Computed values

* Zr3Ni on an a-ZrO2 substrate: r²SCAN (remark: a learned potential made the glass; this method failed a lab check: effective work function on HfO₂) metal gate effective work function 3.67 eV
* Ru on an a-SiO2 substrate: r²SCAN (remark: a learned potential made the glass) metal gate effective work function 4.41 eV, workfunction of the detached gate metal 4.59 eV, ideal work of separation with unrelaxed surfaces 0.842 J/m2
* Ir3Co on amorphous Al2O3: r²SCAN (remark: a learned potential made the glass; this method failed a lab check: effective work function on HfO₂) metal gate effective work function 5.02 eV
* InTc on an a-HfO2 substrate: r²SCAN (remark: a learned potential made the glass; this method failed a lab check: effective work function on HfO₂) metal gate effective work function 4.04 eV
* Mo3Zr on amorphous ZrO2: r²SCAN (remark: a learned potential made the glass; this method failed a lab check: effective work function on HfO₂) metal gate effective work function 3.79 eV
* Nb3Al on an a-HfO2 substrate: r²SCAN (remark: a learned potential made the glass; this method failed a lab check: effective work function on HfO₂) metal gate effective work function 3.70 eV
* IrZn on an a-HfO2 substrate: r²SCAN (remark: a learned potential made the glass; this method failed a lab check: effective work function on HfO₂) metal gate effective work function 4.00 eV
* Ti3Ir on an a-Al2O3 substrate: r²SCAN (remark: a learned potential made the glass; this method failed a lab check: effective work function on HfO₂) metal gate effective work function 3.76 eV
* Tl3Co on amorphous ZrO2: r²SCAN (remark: a learned potential made the glass; this method failed a lab check: effective work function on HfO₂) metal gate effective work function 4.04 eV
* Hf3Ni on amorphous HfSiO4: r²SCAN (remark: a learned potential made the glass; this method failed a lab check: effective work function on HfO₂) metal gate effective work function 4.02 eV
* CuZn on amorphous HfO2: r²SCAN (remark: a learned potential made the glass; this method failed a lab check: effective work function on HfO₂) metal gate effective work function 3.89 eV
* Nb3Ir on an a-ZrO2 substrate: r²SCAN (remark: a learned potential made the glass; this method failed a lab check: effective work function on HfO₂) metal gate effective work function 3.88 eV